formula & space group & system & method & remark & result \\
\hline
orthorhombic Si2N2O & Cmc2_1 & aluminum at the silicon position, charge -1, atom: N with 2 Si at 1.68 Å and 1 Al at 1.83 Å, 1.8 Å from the defect & PBEsol ΔSCF on r2SCAN geometries & such values missed their lab check & ΔBE(N 1s) vs. defect-free bulk -1.53 eV \\
Al(N(CH3)2)(acac) adsorbed on Al/Ni-terminated NiAl(110) & - & acac: acetylacetonate & RPBE//rev-vdW-DF2 & the same calculation in rev-vdW-DF2 missed its lab check & E_form (ref. Al(s), CH4(g), H2O(g), NH3(g), H2(g)) 6.04 eV \\
free-standing (110) slab of polar orthorhombic (Pca21) Hf0.5Zr0.5O2 with 8 cation layers & - & [001] polar axis, layer-by-layer Hf/Zr ordering, biaxial strain ε = +1.5%, adsorbate-free & one-shot HSE06 on r2SCAN+rVV10 orbitals and geometries & not checked against measurements; the k-mesh can miss a band edge & two-surface average ionization energy (IE) 6.74 eV; E_vac − E_CBM averaged over both faces 1.43 eV; calculated band gap (counting any surface states) 5.3 eV \\
indium gallium oxide (amorphous, 1 In per 1 Ga) & - & Ga atom (bonded to 4 O; to 5 O without the defect; 3.52 Å from the defect) at an O vacancy holding one H (charge -1; as H on metal; the missing O was bonded to 2 In and 1 Ga; nearest metals Ga at 1.7 Å, In at 2.3 Å, In at 2.4 Å, Ga at 3.1 Å and In at 3.2 Å) & LAK on r2SCAN geometries & such values missed their lab check; a learned potential made the glass; metals trap two of the electrons, and in HSE06 such forms are almost never as stable as charge +1 & C_Q (e²qQ/h) of ⁷¹Ga -18.9 MHz \\
cubic TiN & Fm-3m & - & r²SCAN & not checked against measurements & area-normalized bulk ballistic conductance G_bal/A along [011] at room temperature 1.26 ×10¹⁵ S/m² \\
NF3/bixbyite-Y2O3(111) (clean surface) & - & not dissociated, surface concentration 0.52E14 cm-2 & r2SCAN+rVV10 & at best metastable, as a reacted form is lower in r2SCAN+rVV10 & surface distortion energy 0.01 eV; distortion energy of the adsorbate, E_dist,ads 0.03 eV; interaction energy of the deformed adsorbate and surface -0.55 eV; change in nonlocal dispersion energy on adsorption -0.20 eV; zero-point energy change upon adsorption (ΔZPE) 0.02 eV; highest harmonic wavenumber of the adsorbate 1065 cm^-1 \\
(0001) face of bare ruthenium & - & ordered monolayer of the thiol C11H22S (R-SH → RS* + ½ H2, R = undec-10-enyl), 4.54 × 10¹⁴ molecules/cm², 2 per cell & optB88-vdW on rev-vdW-DF2 geometries & not checked against measurements; noisy by about 0.05 eV & substrate work function before coating 5.32 eV \\
a-InGaZnO4 (low density, 5.24 g/cc) & - & O atom (bonded to 3 In and 1 Zn; 3.88 Å from the defect) at interstitial H (charge +1; as a hydroxyl; nearest metals Ga at 2.4 Å, In at 2.6 Å, Zn at 3.2 Å, Zn at 3.4 Å and Ga at 3.8 Å) & r²SCAN & not checked against measurements; a learned potential made the glass; the structure isn't a minimum in HSE06; without the cell's charged background, about 0.2 eV higher per unit of positive charge; with the core hole its sign may differ & O 1s BE shift (initial state only) vs. mean O BE of the defect-free film 0.30 eV; defect-induced initial-state shift in the O 1s binding energy of the same atom 0.36 eV \\
gas-to-solid reaction forming one Mo(s) from MoOCl3(g) and 3/2 H2(g), with 1/2 O2(g) and 3 HCl(g) as by-products & - & - & rev-vdW-DF2 & this method missed its lab check, putting depositions too far uphill & reaction energy (electronic) 2.85 eV; Gibbs free energy change at 200 °C for gaseous reactants and products each at 1 bar 2.34 eV; Gibbs free energy change at 300 °C for gaseous reactants and products each at 1 bar 2.23 eV; Gibbs free energy change at 400 °C for gaseous reactants and products each at 1 bar 2.13 eV \\
amorphous In-Ga-Zn oxide (In:Ga:Zn = 1:1:4) & - & O atom (bonded to 3 Zn; to 4 Zn without the defect; 2.97 Å from the defect) at an O vacancy holding one H (charge +1; as H on metal; the missing O was bonded to 1 Ga and 3 Zn; nearest metals Ga at 1.7 Å, Zn at 1.9 Å, Zn at 2.5 Å, Zn at 2.6 Å and Zn at 3.2 Å) & r²SCAN & such values missed their lab check; a learned potential made the glass; includes a lasting rearrangement of the glass & ¹⁷O quadrupole coupling constant (C_Q) 4.13 MHz; quadrupole asymmetry parameter η 0.32 \\
the hcp Ru(0001) / 7.1 Cl atoms per nm² / fcc Rh(111) junction & - & listed from the bottom up, strained by up to 0.3%, close-packed rows parallel & PBEsol + Landauer transport & the same calculation in r2SCAN missed its lab check on sharp joins of pure metals; an idealized interface & RA product 1.06 fΩ m²; mean reflection coefficient for electrons arriving from the bottom Ru layer 63.1 %; mean probability of electron backscattering into the upper Rh for incidence from that side 71.0 %; areal Landauer conductance 0.6297 ×10¹⁵ S/m² \\
gaseous SnI4 & - & - & PBE0-D3(BJ) & - & Sn-I bond length (central atom to ligand) 2.666 Å; IAO net atomic charge on the central tin atom 0.63 e; q(Sn) of the central atom from Bader analysis 1.32 e \\
tetragonal (P42/nmc) HfO2 with Ce on 6.25% of the cation sites & - & clamped to the polar phase's (001) plane at 0% biaxial strain, in its own lowest orientation, one quasi-random Hf30Ce2O64 cell & r2SCAN+rVV10 & this method missed its lab check & total energy difference with respect to the Pca2_1 ferroelectric film 71.8 meV per formula unit \\
thermal ALD of Mo3Si on Si-terminated Mo3Si(110) from MoH2Cp2, then Si2Cl6, then H2 & - & doses: 10 Pa for 2 s then 100 Pa for 10 s then 100 Pa for 10 s, with 5 s purges & a mean-field microkinetic model on rev-vdW-DF2 (worse than guessing on published processes) & this model missed its lab check; growth from the precursor alone may be false; the model has no sink for the precursor's carbon, so any that stays limits growth; no growth of Mo3Si, with solid SiC favoured; that may be false, as this functional puts deposition too far uphill & net Mo GPC at 100 °C 0.00 atoms/nm²; net Si GPC at 100 °C 0.00 atoms/nm²; net Mo GPC at 200 °C 0.00 atoms/nm²; net Si GPC at 200 °C 0.00 atoms/nm² \\
α-cristobalite SiO2(101) slab with single (Q3) silanols at a coverage of 4.9 nm⁻² & - & Al atom (bonded to 3 O, and to O of the surface) of intact adsorbed Al(OiPr)3, θ = 0.61 nm⁻² & r2SCAN ΔSCF on r2SCAN+rVV10 geometries & its lab check passed, but had no case like this; its calibration, in a metal, may not carry over & E_B(Al 2p3/2) (adsorbate-free surface E_vac = 0, calibrated to one experimental line) 79.48 eV \\
reaction of AlH(CH3)2 with HI to form AlH(CH3)I and CH4 in the gas phase & - & - & transition-state theory with Eckart tunneling on ωB97M-V//ωB97X-D3(BJ) & this method missed its lab check on rates & log₁₀ of the rate coefficient in cm³ molecule⁻¹ s⁻¹ at 100 °C in the high-pressure limit -15.1; log₁₀ of the rate coefficient in cm³ molecule⁻¹ s⁻¹ at 200 °C in the high-pressure limit -14.6; log₁₀ of the rate coefficient in cm³ molecule⁻¹ s⁻¹ at 300 °C in the high-pressure limit -14.3; log₁₀ of the rate coefficient in cm³ molecule⁻¹ s⁻¹ at 400 °C in the high-pressure limit -14.0 \\
interstitial hydrogen in amorphous indium gallium zinc oxide (In:Ga:Zn = 2:1:3) & - & model 2 (162 atoms/cell) & HSE06 (relaxed in HSE06) + transition-state theory with r2SCAN prefactors & a learned potential made the glass; the activation energy is too high, to judge by measurements & activation energy for defect diffusion (charge +1, 100–400 °C) 1.13 eV; lg(D_0 / cm² s⁻¹), charge state +1, Arrhenius fit over 100–400 °C -1.2 \\
gaseous TeF & - & name: tellurium monofluoride & CCSD(T)//ωB97X-D3(BJ) & - & adiabatic electron affinity EA_ad 2.13 eV \\
gaseous Mo(PhEt)⁻ & - & doublet, anion of: (ethylbenzene)molybdenum & ωB97X-D3(BJ) & - & E_ZPE 4.279 eV \\
thermal ALD process for Al3Ta with TaBr5 as the first precursor and AlH(CH3)2 as the second reactant on Al-terminated Al3Ta(110) & - & doses: 10 Pa for 2 s then 100 Pa for 10 s, with 5 s purges & a mean-field microkinetic model on r2SCAN+rVV10//rev-vdW-DF2 (worse than guessing on published processes) & this model missed its lab check; saturation is unsure, as dense layers rebuild the surface; no growth of Al3Ta, with solid Ta2H (which is unstable to its elements at 300 °C, and so stands for an impure film) favoured; that may be false, as this functional puts deposition too far uphill; the co-reactant alone keeps depositing its own metal & net Al GPC at 200 °C 0.00 atoms/nm²; net Ta GPC at 200 °C 0.00 atoms/nm² \\
Al-substituted 4H-SiC (P63mc, 6.25% of C atoms replaced, dopant density 3.0×10²¹ cm⁻³) & - & ordered array of neutral impurities on hexagonal (h) sites, 4 nearest-neighbor Si, pure host's r2SCAN lattice, local symmetry 3m, spin-orbit coupling neglected & TASK on r2SCAN geometries & not checked against measurements; another form is close in energy, and other methods may prefer it & calculated mean energy of the lowest majority-spin impurity band in the gap (above the valence band edge) 0.46 eV; calculated bottom of the lowest majority-spin impurity band in the gap (above the valence band edge) -0.31 eV; calculated top of the lowest majority-spin impurity band in the gap (above the valence band edge) 1.15 eV; degree of filling of the lowest majority-spin impurity band in the forbidden gap 100 %; share on Al of the lowest majority-spin impurity band in the gap 20 %; share on Al's neighbors of the lowest majority-spin impurity band in the gap 34 % \\
(111) surface of rhodium carrying 4.0 Br per nm² on the terrace & - & etch step *RhBr + *Br → RhBr2(g) (the Rh is an adatom, and takes Br from the terrace), 0.99 nm^2 surface supercell & RPBE//r2SCAN+rVV10 & not checked against measurements; its electronic state is in doubt; r2SCAN+rVV10's magnetism here may be an artefact; the open-shell product is less sure & energy of the desorbed gaseous product relative to its adsorbed state 2.55 eV; E_des (from the most stable adsorbed form found) 2.71 eV \\
HF2⁻-mediated Si–N bond breaking in the Si(OH)3-NHSiF3 cluster model of silicon nitride in water & - & 3 additional explicit H₂O, etchant at 1 mol L⁻¹, associative reaction path & LC-ωPBE-D3(BJ)/SMD//B3LYP-D4 & this method missed its lab check & complexation free energy at 25 °C (reactant complex minus separated reactants) 9.3 kJ mol⁻¹; activation free energy ΔG‡ from the isolated reactants to TS1 at 25 °C (H transfer with formation of the Si-F bond) 78.2 kJ mol⁻¹; free energy of intermediate 1 (adduct) at 25 °C with respect to the separated reactants 17.9 kJ mol⁻¹; ΔG‡ of TS2 (2 H transfers) measured from the separated reactants at 25 °C 30.6 kJ mol⁻¹; Gibbs free energy change from the separated reactants to the second intermediate, an adduct, at 25 °C 19.4 kJ mol⁻¹; Gibbs free energy of TS3 (2 H transfers) relative to the separated reactants at 25 °C 48.7 kJ mol⁻¹ \\
amorphous Al2O3 with 7.2 OH per nm² & - & reaction O-H* + RuCpEt(CO)2 → O-RuEt(CO)2* + CpH (RuCpEt(CO)2 = dicarbonyl(cyclopentadienyl)(ethyl)ruthenium), 1.11 nm² cell, gas at 10 Pa & transition-state theory on rev-vdW-DF2//r2SCAN+rVV10 & this method missed its lab check on sticking probabilities; a higher saddle may lie on the way; one patch of a glass that a learned potential made; the slab has a lower form & log10 of the back-reaction rate constant in s⁻¹ at 250 °C 9.2; log10 of the reaction probability at 250 °C -10.5 \\